γ-zinc orthophosphate, electrons; r2SCAN + SOC; maximum PF/τ at 300 K 2.8 ×10¹⁰ W/(m K² s); maximum PF/τ at 600 K 7.7 ×10¹⁰ W/(m K² s); maximum PF/τ at 900 K 14 ×10¹⁰ W/(m K² s)
Y₈Si₁₁ in Imm2, no. 44; DFT-r2SCAN; RMS Fermi speed 0.38 ×10⁶ m/s; ħω_ln 21 meV; ħω̄_2 26 meV; λ⟨(ħω)²⟩ 240 meV²; phonon energy ħω where cumulative λ(ω) reaches λ/2 19 meV; ħω_max 54 meV
spinel Y₂CdS₄ in Fd-3m, no. 227; r2SCAN+rVV10; mean on-site interatomic force constant (IFC) for Y 146 N/m; mean on-site interatomic force constant (IFC) for Cd 82 N/m; mean on-site interatomic force constant (IFC) for S 112 N/m
Rb2PtC2 in P-3m1, electrons; r2SCAN + SOC (remark: The undoped crystal's own electrons and holes change the coefficient by 10 μV/K or more up to 10¹⁹ per cm³ at 900 K, and the second set's often at heavier doping and lower temperature too. Those values hang on the gap, and on giving electrons and holes the same relaxation time. r2SCAN usually makes a gap too narrow. HSE06 gives these bands a gap of 1.49 eV); maximum PF/τ at 300 K 13 ×10¹⁰ W/(m K² s); maximum PF/τ at 600 K 35 ×10¹⁰ W/(m K² s); maximum PF/τ at 900 K 55 ×10¹⁰ W/(m K² s)
Ca₂P₂Se₆ in R-3, no. 148; r2SCAN+rVV10; first moment of the normalized calcium partial phonon density of states 175 cm^-1; first moment of the normalized phosphorus partial phonon density of states 383 cm^-1; first moment of the normalized selenium partial phonon density of states 135 cm^-1
ZrTiN₂ in P4/mmm, no. 123; DFT-r2SCAN; free-carrier plasma frequency 7.7 eV; RMS Fermi speed 0.78 ×10⁶ m/s; ħω_ln 23 meV; ħω̄_2 32 meV; λ⟨(ħω)²⟩ 1100 meV²; phonon energy ħω where cumulative λ(ω) reaches λ/2 20 meV
CuSc₅S₈ in F-43m, no. 216, at 600 K; DFT-r2SCAN; third- to second-order force ratio F_3/F_2 in percent at classical thermal displacements 28; percent 4-phonon contribution to τ⁻¹ of heat-carrying phonons 14; percentage of lattice thermal conductivity from wave-like tunnelling 17
Na(H3PO4)(HSO4) in P21; r2SCAN+rVV10 and r2SCAN; Raman shift of the strongest line 905 cm^-1; area percentage of the strongest Raman peak 15; Raman efficiency (strongest line) 35 ×10⁻⁹ per cm per sr; Raman scattering efficiency dS/dΩ summed over all modes 240 ×10⁻⁹ per cm per sr; average electronic dielectric constant 2.28